Computed values

CaTaIr (space group No. 129) | PET-MAD-S 1.6 (machine-learned potential) | mean atomic volume: 23.6 Å^3/atom
RuAgF$_6$ (space group No. 148), neutral V$_\text{Ru}$ defect, 32-atom cell, from the pure elements | r²SCAN | ΔE$_f$: 10.12 eV
Rb$_2$Cd$_2$OSe$_2$ (space group No. 12), (010) facet, 8.5 Å film | r²SCAN | ionization energy: 4.62 eV
Ti$_3$W$_2$Zn (space group No. 123) | PET-OMat-S (machine-learned potential) | elastic constant C$_{44}$: 36.84 GPa | VRH Poisson's ratio: 0.388 | v$_L$ (polycrystal): 4.301 km s⁻¹ | transverse sound velocity v$_t$ of the polycrystalline aggregate: 1.839 km s⁻¹ | elastic Debye temperature θ$_D$: 245.3 K
Ge2Si13C (space group Cm), neutral Si vacancy (site 2 of 13), 32-atom cell, from the pure elements | GGA-PBEsol | ΔE$_f$: 2.20 eV
TlPdF$_3$ (space group No. 221), neutral F$_\text{i}$ defect, 40-atom cell | r²SCAN | electronic density of states near the Fermi level (within about 0.4 eV): 0.276 states/eV per atom
LaPtAl (space group No. 62), (001) facet, 7.8 Å film | r²SCAN | vacuum work function: 2.66 eV
Pb4SnS4Se (space group I4mm) | HSE | a-axis lattice constant: 4.237 Å | c: 30.23 Å | mass density: 7.066 g/cm3 | mean distance to the closest neighbouring atom: 2.834 Å | mean separation ⟨d⟩ between selenium and its 6 closest neighbors: 3.049 Å
Sr$_2$Zn$_6$Ga$_3$ (space group No. 189), (10$\bar{1}$0) facet, 6.7 Å film | HSE (remark: doubtful: it includes the strain energy of another functional's geometry) | surface energy γ: 0.74 J/m²
YbHg$_2$, (11$\bar{2}$0)-oriented slab, about 10 Å thick, with Au for the outermost Hg | HSE (remark: doubtful) | electronic density of states near the Fermi level (within about 0.2 eV): 0.394 states/eV per atom
Sc2NbZn (space group P4/mmm), (110) surface, 4.3 Å film | r²SCAN | electronic density of states near the Fermi level (within about 0.2 eV): 0.865 states/eV per atom
VNi$_2$ (space group No. 12) | DFT-LDA | calculated bandgap energy: 0.00 eV
Hf$_2$SnSe$_6$, neutral Hf$_\text{Sn}$ defect in a sheet, 36-atom cell | HSEsol | ionization energy: 6.41 eV
GaAlAsSb (space group No. 160), (11$\bar{2}$0) facet, 6.3 Å film | r²SCAN+D4 | surface energy γ: 0.77 J/m²
InAl$_4$As$_3$Sb$_2$ (space group No. 8), (010) facet, 6.3 Å film | BLYP+D3 | ionization energy: 4.79 eV
In$_3$Te (space group No. 62), (001) facet, 16.1 Å film | GGA-PBEsol | mean distance to the closest neighbouring atom: 3.032 Å | z$_{max}$ − z$_{min}$ of the slab's atomic positions: 14.65 Å | smallest interatomic separation: 2.958 Å